crystal, space group, functional, Mn quadrupolar coupling constant CQ (absolute value) [MHz], Mn NQR frequency ν_NQR (highest line) [MHz], EFG tensor eigenvalue Vzz for P [×10²¹ V/m²], phosphorus electric field gradient (EFG) asymmetry parameter
NaMnP, P4/nmm, r2SCAN, 20.4, 6.12, -0.81, 0.00